formula  space group  case  functional  remark  result  experimental value
monoclinic In2Ga2BAs5  Cm  +1% uniaxial strain along [100]  PBEsol  doubtful: the gap is so narrow that the bands may be crossed or inverted  calculated smallest direct gap 0.029 eV  -
tetragonal Sr4Zr3SnO12  P4/mmm  at 2 GPa  PET-OMAD-S (machine-learned potential)  -  volume 13.7 Å³/atom  -
rhombohedral GeBr3  R-3  -  HSE06+D3  -  calculated smallest direct gap 3.932 eV  -
monoclinic Fe2Pt3Pd7  C2/m  +5.4% shear strain between [010] and [100]  PBEsol+DMFT  -  largest lasting moment of a d shell in the paramagnet 2.976 μB; largest instantaneous moment of a d shell 3.097 μB  -
tetragonal RuCo2Al3  P4/mmm  -  PBEsol  -  formation energy -0.62 eV/atom  -
trigonal Mg6Pt2Ag  P-3m1  -  SCAN+rVV10  -  formation energy -0.61 eV/atom  -
tetragonal Cu4Ge  P4/nbm  -  HSEsol  doubtful  density of states within about 0.2 eV of the Fermi level 0.193 states/eV per atom  -
Mg2STe  I-42d  -  LDA  -  elastic constant C33 58.33 GPa; elastic constant C44 21.62 GPa; Poisson's ratio (Hill average) 0.364; longitudinal speed of sound in a polycrystal 4.572 km/s; transverse speed of sound in a polycrystal 2.116 km/s; elastic Debye temperature 236.2 K  -
tetragonal La2RhNiB2N2  P-4m2  -  PBEsol  -  formation energy -1.12 eV/atom  -
C2H7N3S2  P-1  at 1 GPa  PBEsol+D3  doubtful  hole mass (harmonic mean over directions) 4.103 m_e  -
tetragonal MgCdCo2Ni2In2  P-4m2  at 6 GPa  PBEsol+DMFT  -  largest lasting moment of a d shell in the paramagnet 0.415 μB; largest instantaneous moment of a d shell 1.391 μB; mass enhancement of the quasiparticles 1.682  -
monoclinic LiCrO2  C2/m  +0.75% biaxial strain in the (001) plane  PBEsol  -  lattice constant a 4.890 Å; lattice constant b 2.927 Å; lattice constant c 5.060 Å; density 4.408 g/cm³; mean distance to the nearest neighbour 2.006 Å; shortest distance from O to its first shell of neighbours 1.987 Å  -
Ti2MoSe2Te4  P3m1  -  r²SCAN+rVV10  -  density 6.086 g/cm³; mean distance to the nearest neighbour 2.701 Å; lattice constant a 3.577 Å; lattice constant c 21.17 Å; mean distance from the Ti site to its 6 nearest neighbours 2.752 Å  -
NaNbO3  Pm-3m  -  HISS  -  calculated band gap 3.67 eV  optical gap = 3.29 eV (cubic, powder, polymerised gel synthesis, UV-visible absorption)
monoclinic La3Ru2Ge3  C2/m  +2% biaxial strain in the (010) plane  r²SCAN  -  longest distance from Ge to its first shell of neighbours 3.822 Å; strain normal to the (010) plane -0.643 %  -
cubic TiMnCo4  F-43m  -  PBEsol  -  volume 11.6 Å³/atom  -
monoclinic PbCd2S3  C2/c  -  r²SCAN  -  mean electron effective mass 0.26 m_e  -
tetragonal MnFePd2Ni4  P4/mmm  +1% biaxial strain in the (001) plane  PET-OMat-S (machine-learned potential)  -  volume 12.5 Å³/atom  -
hexagonal Hf4AlC2Se  P-6m2  -  rSCAN  -  density of states within about 0.2 eV of the Fermi level 0.181 states/eV per atom  -
C8H8Br4  P21/c  -  HSEsol+SOC  -  calculated band gap 4.49 eV  -
orthorhombic Sc2NbSbO8  Cmmm  on the lattice of Sc2BiSbO8  SevenNet-0 (machine-learned potential)  -  bulk modulus 145 GPa  -
CdTe  P42/mnm  +1.12% shear strain between [001] and [110]  bond-order (force field)  -  energy relative to the unstrained cell 0.164 meV/atom; shear stress 0.124 GPa  -
rhombohedral CdMnTe2  R3m  -  PBEsol+U  not the ground state  largest spin moment on one atom 4.512 μB  -
orthorhombic Ca2HfNb3Ir4  C222  -  MACE-MPA-0 (machine-learned potential)  -  bulk modulus 121 GPa  -
Mg2Pb3S3Se2  Imm2  -  HSE06  -  lattice constant a 4.019 Å; lattice constant b 5.856 Å; lattice constant c 20.65 Å; density 6.318 g/cm³; mean distance to the nearest neighbour 2.751 Å; shortest distance from Pb to its first shell of neighbours 2.813 Å  -
orthorhombic Na3PSe4  Pmn2_1  on the lattice of Ag3PSe4  HSE06  -  calculated band gap 2.20 eV  -
orthorhombic Ir2Co3PtAl2  Pmmm  +1% biaxial strain in the (001) plane  PBEsol  -  volume 12.7 Å³/atom  -
orthorhombic Cr2Te2BrI  Pmm2  spins alternating (110) planes  HSE03  -  largest spin moment on one atom 3.297 μB  -
NaYCo4O8  F-43m  -2% biaxial strain in the (001) plane  PBEsol  doubtful  mean electron effective mass 1.00 m_e  -
triclinic Pd10SeS7  P1  -2% uniaxial strain along [010]  r²SCAN  -  density of states within about 0.4 eV of the Fermi level 0.417 states/eV per atom; energy relative to the unstrained cell 2.008 meV/atom; uniaxial stress, positive in tension -1.859 GPa  -
orthorhombic CdSn2Se2Te  Fmmm  -  LDA  -  density of states within about 0.4 eV of the Fermi level 0.217 states/eV per atom  -
CsPdC2N2Br  I4/mmm  at 4 GPa  r²SCAN0  -  calculated smallest direct gap 3.246 eV  -